DFT results

HfMoSi (space group P-62m) / DFT (PBEsol) / incompressibility 196 GPa
CuGe₃La₃ (space group Imm2, No. 44) / DFT (r2SCAN) / average volume per atom 25.0 A^3/atom
ClK₂NaO (space group P4/mbm, No. 127) / DFT (r2SCAN) (remark: doubtful) / hole effective mass m_h* harmonically averaged over directions 1.531 m_0 / shear modulus (VRH average) 16.75 GPa / E_VRH 41.56 GPa / Poisson's ratio (Voigt–Reuss–Hill average) 0.240 / longitudinal wave speed c_L in a polycrystal 4.819 km s⁻¹ / isotropic aggregate V_S 2.818 km s⁻¹
SSe₂Zn₃ (space group Cmc2₁, No. 36) / DFT (r2SCAN) (remark: without LO-TO splitting) / highest phonon wavenumber at q = 0 (without LO–TO splitting) 311 cm^-1